DFT results

| crystal | space group | system | functional | result |
|---|---|---|---|---|
| SrPbHfTiO6 | Pmmm | (001)-plane biaxial strain: -3% | PET-OMAD-S+D3(BJ) (machine-learned potential) | energy relative to the unstrained cell 26.27 meV/atom; mean in-plane stress, positive in tension -11.68 GPa |
| MnFeCo2Ni4 | Pmm2 | (010)-plane biaxial strain: +1% | PET-OMat-S (machine-learned potential) | energy relative to the unstrained cell 1.294 meV/atom; mean in-plane stress, positive in tension 1.802 GPa |
| alpha-quartz SiO2 | P3221 | +1% uniaxial strain along [1-100] | CHGNet 0.3.0+D3(BJ) (machine-learned potential) | energy relative to the unstrained cell 0.230 meV/atom; uniaxial stress, positive in tension 0.649 GPa |
| PbSn4Se5 | I4/mmm | (001)-plane biaxial strain: +0.8% | GGA-PBEsol | energy relative to the unstrained cell 1.531 meV/atom; mean in-plane stress, positive in tension 1.165 GPa |
| thortveitite-type yttrium pyrosilicate | - | (001)-plane biaxial strain: -1.5% | PET-MAD-S 1.6+D3(BJ) (machine-learned potential) | energy relative to the unstrained cell 3.777 meV/atom; mean in-plane stress, positive in tension -3.134 GPa |
| arsenic selenide | - | 2D sheet, +1.2% in-plane uniaxial strain perpendicular to the shortest lattice vector | MACE-MPA-0+D3(BJ) (machine-learned potential) | energy relative to the unstrained cell 0.272 meV/atom; uniaxial stress, positive in tension 0.204 N/m |
| WMo3Se8 | P-6m2 | +3% shear strain between [0001] and [11-20] | LDA | energy relative to the unstrained cell 1.250 meV/atom; shear stress 0.687 GPa |
| TiW | Cmmm | -3% uniaxial strain along [010] | EAM (force field) | energy relative to the unstrained cell 11.89 meV/atom; uniaxial stress, positive in tension -7.524 GPa |
| Ba3ZrTi2O9 | P4mm | (001)-plane biaxial strain: +2% | SevenNet-l3i5 (machine-learned potential) | energy relative to the unstrained cell 8.364 meV/atom; mean in-plane stress, positive in tension 4.855 GPa |
| LiAg2 | Fd-3m | (001)-plane biaxial strain: +2% | MACE-MPA-0 (machine-learned potential) | energy relative to the unstrained cell 2.637 meV/atom; mean in-plane stress, positive in tension 0.993 GPa |
| Ni7Si4 | P-6m2 | (0001)-plane biaxial strain: +1% | MACE-MPA-0 (machine-learned potential) | energy relative to the unstrained cell 3.119 meV/atom; mean in-plane stress, positive in tension 4.243 GPa |
| Zn2SnGeO6 | R3 | (10-10)-plane biaxial strain: -0.75% | GGA-PBEsol | energy relative to the unstrained cell 1.315 meV/atom; mean in-plane stress, positive in tension -2.531 GPa |
| GeSi7 | P-43m | (001)-plane biaxial strain: -0.75% | GGA-PBEsol | energy relative to the unstrained cell 1.180 meV/atom; mean in-plane stress, positive in tension -1.259 GPa |
| rock-salt ScN | Fm-3m | +1.2% uniaxial strain along [110] | PET-MAD-S 1.6 (machine-learned potential) | energy relative to the unstrained cell 1.870 meV/atom; uniaxial stress, positive in tension 4.517 GPa |
| SiGe | Pmma | +1.8% [010]/[100] shear strain | GGA-PBEsol | energy relative to the unstrained cell 0.919 meV/atom; shear stress 0.751 GPa |
| KBiZr2O6 | C2/m | (010)-plane biaxial strain: +0.75% | MACE-MPA-0 (machine-learned potential) | energy relative to the unstrained cell 1.087 meV/atom; mean in-plane stress, positive in tension 1.226 GPa |